r2SCAN predicts that monoclinic Y$_{4}$Mg$_{3}$Ru$_{2}$ (P2/m, #10) has a bare conduction-electron plasma energy E$_{p}$ of 2.77 eV, a smallest principal Drude plasma energy ħω_p of 2.51 eV, an energy of the lowest plasmon mode of 11.10 eV, a plasmonic figure of merit −ε′/ε″ at 633 nm of 0.21, a percentage of solar radiation absorbed by an opaque slab of 41 % and a T$_{lum}$ (film thickness 10 nm) of 29 %.

r2SCAN+rVV10 predicts that monoclinic Cu$_{2}$HgGeTeSe$_{3}$ (Cm, #8) has a volume-normalised absorption cross-section of a small spherical particle in water over 400–700 nm of 10 μm²/μm³ and a volume-normalised absorption cross-section of a small spherical particle in water over 700–1350 nm of 4.0 μm²/μm³.

r2SCAN gives cubic Ca$_{2}$AgGe (Fm$\bar{3}$m, #225) an Im ε$_{inter}$ at ħω = 0.5 eV of 2.4, an Im ε$_{inter}$ at ħω = 0.75 eV of 20, an Im ε$_{inter}$ at ħω = 1 eV of 24, an Im ε$_{inter}$ at ħω = 1.25 eV of 11, an Im ε$_{inter}$ at ħω = 1.5 eV of 16 and an Im ε$_{inter}$ at ħω = 2 eV of 20.

r2SCAN+rVV10 predicts that KLaHgBr6 (P-31c) has a heat of formation of -1.57 eV/atom.

r2SCAN gives orthorhombic Y$_{3}$Mg$_{2}$Zr$_{2}$ (Cmmm, #65) a real part of the dielectric function at 633 nm of -3.9 and an imaginary relative permittivity (2nk) at 633 nm of 19.

r2SCAN predicts that orthorhombic LaZn$_{4}$Ga$_{2}$ (Cmmm, #65) has a 5d-projected local density of states at the Fermi level per eV per lanthanum atom of 0.62, a 4f-projected local density of states at the Fermi level per eV per lanthanum atom of 0.12, a 3d-projected local density of states at the Fermi level per eV per zinc atom of 0.010, a 4s-projected local density of states at the Fermi level per eV per gallium atom of 0.056 and a 4p-projected local density of states at the Fermi level per eV per gallium atom of 0.32.

r2SCAN shifted to the HSE06 gap with spin–orbit coupling gives monoclinic Mg$_{2}$TaNi$_{3}$Bi$_{3}$ (Cc, #9) a n$_{∞}$ of 5.24, an optical permittivity ε$_{opt}$ of 27.4, a refractive index n (λ = 589 nm) of 4.19, a double refraction at long wavelengths of 0.108, a 589 nm birefringence of 0.173 and a photon energy hν at the 1 per micron onset of direct absorption of 0.59 eV.

r2SCAN predicts that Ti3GaC (Cmcm) has a plasma frequency ω$_{p}$ of 3.80 eV, a v$_{F}$,rms of 3.50 ×10⁵ m/s, a ρλ of 12.4 ×10⁻¹⁶ Ω m², a lowest plasma frequency ω$_{p}$ of 2.34 eV, a largest principal plasma frequency of 5.25 eV and a resistivity scaling figure of merit ρλ for the best axis of 6.79 ×10⁻¹⁶ Ω m².

r2SCAN predicts that tetragonal Fe$_{3}$Co$_{4}$Rh (P4/mmm, #123) has a worst-axis ρ$_{0λ}$ of 9.30 ×10⁻¹⁶ Ω m² and a degree of spin polarization of the current of 60 %.

r2SCAN predicts that Sc6Ir5Cu (Immm) has a heat of formation of -0.99 eV/atom.

r2SCAN+rVV10 gives orthorhombic K$_{6}$ZnBi$_{5}$ (Pmmn, #59) a heat of formation of -0.47 eV/atom.

r2SCAN predicts that monoclinic Li$_{3}$ScNp$_{2}$Se$_{6}$ (C2/m, #12) has a main component V$_{zz}$ of the EFG tensor at Sc of -0.32 ×10²¹ V/m², a Sc-site field-gradient asymmetry parameter of 0.44, a modulus of the scandium nuclear quadrupole coupling e²Qq/h of 1.71 MHz and a highest pure quadrupole resonance frequency of scandium of 0.359 MHz.